Simulation summary

DyNbO4 in I41/a, V on Nb's site
functional: r2SCAN with HSE06 band edges
remark: further charges may be stable; 4f levels left out
trap level Et − Ev (0/2+): 0.67 eV
trap depth Ec − Et (0/2+): 4.79 eV
trap level Et − Ev (1-/0): 3.91 eV
trap depth Ec − Et (1-/0): 1.54 eV
trap level Et − Ev (2-/1-): 4.20 eV
trap depth Ec − Et (2-/1-): 1.26 eV